Calculated properties

| Crystal | System | Functional | Remark | Shortest nonbonded distance from I of the adsorbed species to Ti of the substrate surface [angstrom] | Largest adsorption-induced change in I-Si bond length [angstrom] | Largest adsorption-induced change in Si-H bond length [angstrom] |
|---|---|---|---|---|---|---|
| SiH2I2 on anatase TiO2(101) fluorinated to 5.2 nm⁻² terminal F plus 5.2 nm⁻² bridging F | 0.86 intact molecules per nm² | r²SCAN+rVV10 | at best metastable, as a reacted form is lower in r2SCAN+rVV10 | 4.45 | 0.005 | 0.001 |